r2SCAN shifted to the HSE06 gap run on NaLi3Si6 (Pnma) finished: n_a(589 nm) = 4.54, n_b(589 nm) = 4.87, refractive index for 589 nm light polarised parallel to the c-axis = 4.79
r2SCAN+U shifted to the HSE06 gap run on CeCoPa2O8 (P2/m) finished: n_a(589 nm) = 2.35, n_b(589 nm) = 2.37, refractive index at 589 nm normal to the ab plane = 2.42
r2SCAN+rVV10 shifted to the HSE06 gap run on Rb2HfSeS2 (Cmcm) finished: n_a(589 nm) = 2.14, n_b(589 nm) = 2.22, refractive index for 589 nm light polarised parallel to the c-axis = 2.37
r2SCAN+U shifted to the HSE06 gap run on Mg6NiFeO8 (Pmmm) finished: n_a(589 nm) = 1.86, n_b(589 nm) = 1.86, refractive index for 589 nm light polarised parallel to the c-axis = 1.87